DFT results

## O-vacancy defect near the HfO$_{2}$(100) (orthorhombic)/SiO$_{2}$ (amorphous) interface, 4.5 Å into the orthorhombic HfO2 from interface 1, at a site bonded to 3 Hf
hybrid DFT (HSE06) results
remark: one site in one model; this method missed its lab check
isotropic Hf-177 hyperfine coupling of the atom with the most spin (charge state +1): 126.1 MHz